First-principles data

Calculations on Zr2Se2S (C2/c) with r2SCAN meta-GGA yield a states at the Fermi level of 0.50 per eV per atom.
With r2SCAN meta-GGA, we obtain for Zn5CuHf6 (Immm, no. 71) a states at the Fermi level of 0.54 per eV per atom.
With r2SCAN meta-GGA, we obtain for Ag4Cu (P4/nmm, no. 129) a states at the Fermi level of 0.26 per eV per atom.
With r2SCAN meta-GGA, we obtain for Pt9PdMn2 (P4/mmm, no. 123) a states at the Fermi level of 0.78 per eV per atom.
Calculations on In5NiY (P4/mmm, no. 123) with r2SCAN meta-GGA yield a states at the Fermi level of 0.43 per eV per atom.
Calculations on Zr2ZnGa9 (P4/mmm) with r2SCAN meta-GGA yield a states at the Fermi level of 0.49 per eV per atom.
With r2SCAN meta-GGA, we obtain for Sn2Rh4La3 (C2/m, no. 12) a states at the Fermi level of 0.51 per eV per atom.
Calculations on Sn4RhS8 (R-3m, no. 166) with r2SCAN meta-GGA yield a states at the Fermi level of 0.25 per eV per atom.
With r2SCAN meta-GGA, we obtain for SnRuCoMg (F-43m, no. 216) a states at the Fermi level of 0.29 per eV per atom.
With r2SCAN meta-GGA, we obtain for Sc2TaCo5B2 (P4/mbm) a states at the Fermi level of 0.30 per eV per atom.
With r2SCAN meta-GGA, we obtain for Sc2Ti4Sn3C3 (C2/c) a states at the Fermi level of 0.35 per eV per atom.
Calculations on GaAgSr (P6_3/mmc, no. 194) with r2SCAN meta-GGA yield a states at the Fermi level of 0.67 per eV per atom.
With r2SCAN meta-GGA, we obtain for Cu3Ca2P4 (Ibam, no. 72) a states at the Fermi level of 0.19 per eV per atom.
Calculations on TaMoCo4 (F-43m) with r2SCAN meta-GGA yield a states at the Fermi level of 0.72 per eV per atom.
With r2SCAN meta-GGA, we obtain for MnPd5Sb (P4/mmm) a states at the Fermi level of 0.26 per eV per atom.
Calculations on Pd2Mg4La (Cmmm, no. 65) with r2SCAN meta-GGA yield a states at the Fermi level of 0.50 per eV per atom.
With r2SCAN meta-GGA, we obtain for Y8As3Se5 (R-3m, no. 166) a states at the Fermi level of 0.30 per eV per atom.
Calculations on LaCoRuSi2 (I-4m2) with r2SCAN meta-GGA yield a states at the Fermi level of 0.56 per eV per atom.
With r2SCAN meta-GGA, we obtain for La2Sc2Ga2O (I4/mmm) a states at the Fermi level of 0.33 per eV per atom.
Calculations on Be12Fe (I4/mmm, no. 139) with r2SCAN meta-GGA yield a states at the Fermi level of 0.20 per eV per atom.
Calculations on Sn2Cr (Fddd, no. 70) with r2SCAN meta-GGA yield a states at the Fermi level of 0.52 per eV per atom.
With r2SCAN meta-GGA, we obtain for Ni9Zn2Ga (P4/mmm) a states at the Fermi level of 0.65 per eV per atom.
Calculations on Sr2GeTeSe5 (Cmc2_1, no. 36) with r2SCAN+rVV10 yield a states at the Fermi level of 0.11 per eV per atom.
Calculations on Pu2FeBaN4 (Cmcm, no. 63) with r2SCAN meta-GGA yield a states at the Fermi level of 0.50 per eV per atom.